Calculated properties

We ran DFT (r2SCAN) on PtNiCo2 (P4/mmm, #123) and found that its magnetisation is 1.24 T and its spin polarisation at Fermi level is -56 %.
We ran DFT (r2SCAN) on Ti4NbBi4 (I4/m) and found that its sizes of spin moments (with spin-orbit coupling, Ti) is 0.45 μB, its sizes of spin moments (with spin-orbit coupling, Nb) is 0.21 μB and its net spin moment (with spin-orbit coupling) is 1.89 μB per formula unit.
We ran DFT (r2SCAN) on Ga2Ru2La3 (P2_1/m, #11) and found that its volume is 23.5 Å³/atom.
When WC-type zirconium monosulfide is calculated with DFT (r2SCAN), the field gradient Vzz (Zr) is 1.56 ×10²¹ V/m², the field gradient's asymmetry (Zr) is 0.00, the quadrupole coupling size (Zr) is 6.64 MHz, the highest NQR line (Zr) is 1.99 MHz, the field gradient Vzz (S) is 0.96 ×10²¹ V/m² and the field gradient's asymmetry (S) is 0.00.